Pd3PtAg4 [C222] / EAM (force field) / shear modulus (VRH average) 43.48 GPa / VRH-averaged elastic modulus E 119.4 GPa / max. Γ phonon freq. (computed cell) 206.8 cm⁻¹ / energy of mixing ΔE_mix (reference states: PdAg and PtAg, both in space group I41/amd) 21.11 meV per atom / VRH Poisson's ratio 0.373 / speed of sound (longitudinal, polycrystalline) 4.122 km/s
Hf2ZrRh [P4/mmm] / DFT-PBEsol / formation enthalpy -0.46 eV/atom
WSiC2 [Pmc21] / SevenNet-0 (machine-learned potential) / bulk modulus B 213 GPa
B2 TiCu [Pm-3m] / optB86b-vdW (remark: without LO-TO splitting) / highest Γ-point phonon frequency 205 cm⁻¹